{"formula": "S6SnTa3", "sg": "P6_3/mcm", "xc": "r2SCAN+rVV10", "average DOS within approximately ±0.4 eV of the Fermi level [states/eV per atom]": 0.237}
{"formula": "NaSSbTe", "sg": "Pmm2", "case": "at 4 GPa", "xc": "PBE+D3(BJ)", "remark": "doubtful", "average DOS within approximately ±0.4 eV of the Fermi level [states/eV per atom]": 0.235}
{"formula": "ordered Hf0.5Zr0.5N", "sg": "P3m1", "xc": "DFT-PBEsol", "average DOS within approximately ±0.4 eV of the Fermi level [states/eV per atom]": 0.263}
{"formula": "ordered WTiS0.5Te3.5", "sg": "Cm", "xc": "DFT-r2SCAN", "average DOS within approximately ±0.4 eV of the Fermi level [states/eV per atom]": 0.622}
{"formula": "Hf3Se7TaTe", "sg": "P3m1", "xc": "DFT-PBE", "average DOS within approximately ±0.4 eV of the Fermi level [states/eV per atom]": 0.278}
{"formula": "ZrP2", "sg": "Pnma", "xc": "DFT-PBE", "average DOS within approximately ±0.4 eV of the Fermi level [states/eV per atom]": 0.181}
{"formula": "Cl3CoCs", "sg": "R-3m", "case": "on the lattice of CsMnCl3", "xc": "DFT-PBEsol", "remark": "doubtful", "average DOS within approximately ±0.4 eV of the Fermi level [states/eV per atom]": 0.618, "spin polarization near the Fermi level [%]": -89.33}
{"formula": "Te", "sg": "C2/m", "case": "at 2 GPa", "xc": "WC", "average DOS within approximately ±0.4 eV of the Fermi level [states/eV per atom]": 0.540}
{"formula": "HfNbO8Ti2", "sg": "Pmmm", "xc": "revTPSS", "remark": "doubtful: the cells may be in different spin or electronic states, so their differences needn't come from the stated change", "average DOS within approximately ±0.4 eV of the Fermi level [states/eV per atom]": 0.470}
{"formula": "MoRu2IrO8", "sg": "Imm2", "case": "at 10 GPa", "xc": "DFT-r2SCAN", "average DOS within approximately ±0.4 eV of the Fermi level [states/eV per atom]": 0.379}
{"formula": "Sn3Ge8C", "sg": "Pm", "xc": "revTPSS", "average DOS within approximately ±0.4 eV of the Fermi level [states/eV per atom]": 0.156}
{"formula": "ordered VS1.5Se0.5", "sg": "P3m1", "xc": "PBE+D3(BJ)", "average DOS within approximately ±0.4 eV of the Fermi level [states/eV per atom]": 0.506, "spin polarization near the Fermi level [%]": -14.93, "maximum local spin moment [μB]": 0.740}
{"formula": "Ni7PtSi8", "sg": "Cm", "case": "at 2.5 GPa", "xc": "DFT-PBE", "average DOS within approximately ±0.4 eV of the Fermi level [states/eV per atom]": 0.292}
{"formula": "Ta5Cr3Al2C6", "sg": "P3m1", "xc": "DFT-PBEsol", "average DOS within approximately ±0.4 eV of the Fermi level [states/eV per atom]": 0.500, "spin polarization near the Fermi level [%]": 38.05, "maximum local spin moment [μB]": 1.600}
{"formula": "CoFe3Ni8", "sg": "P2/m", "xc": "rVV10", "average DOS within approximately ±0.4 eV of the Fermi level [states/eV per atom]": 0.860, "spin polarization near the Fermi level [%]": -56.09, "maximum local spin moment [μB]": 2.844}
{"formula": "TiCrN2", "sg": "R-3m", "xc": "rSCAN", "average DOS within approximately ±0.4 eV of the Fermi level [states/eV per atom]": 0.239, "spin polarization near the Fermi level [%]": -67.97, "maximum local spin moment [μB]": 2.503}
{"formula": "ordered HfMo0.5W0.5Si4", "sg": "C222", "xc": "TPSS", "average DOS within approximately ±0.4 eV of the Fermi level [states/eV per atom]": 0.294}
{"formula": "BaAuFeAs2", "sg": "F222", "xc": "DFT-PBE", "average DOS within approximately ±0.4 eV of the Fermi level [states/eV per atom]": 0.473, "maximum local spin moment [μB]": 2.851}
{"formula": "C3Ge3PbSi5", "sg": "P3m1", "xc": "DFT-PBE", "remark": "doubtful", "average DOS within approximately ±0.4 eV of the Fermi level [states/eV per atom]": 0.272}
{"formula": "Al12MoTaTi2", "sg": "P4/mmm", "case": "+4.5% shear strain between [110] and [001]", "xc": "WC", "average DOS within approximately ±0.4 eV of the Fermi level [states/eV per atom]": 0.344}
{"formula": "N2TaW", "sg": "P3m1", "case": "on the lattice of MoWN2", "xc": "DFT-PBEsol", "average DOS within approximately ±0.4 eV of the Fermi level [states/eV per atom]": 0.359}
{"formula": "Co6Ga6Mg", "sg": "P6/mmm", "xc": "DFT-PBE", "average DOS within approximately ±0.4 eV of the Fermi level [states/eV per atom]": 0.947, "spin polarization near the Fermi level [%]": -49.00, "maximum local spin moment [μB]": 0.554}
{"formula": "Co7Ge6Ti4", "sg": "Im-3m", "case": "on the lattice of Zr4Co7Ge6", "xc": "DFT (LDA)", "average DOS within approximately ±0.4 eV of the Fermi level [states/eV per atom]": 0.807}
{"formula": "Ti6NbN7", "sg": "R-3m", "case": "at 9 GPa", "xc": "DFT-PBE", "average DOS within approximately ±0.4 eV of the Fermi level [states/eV per atom]": 0.416}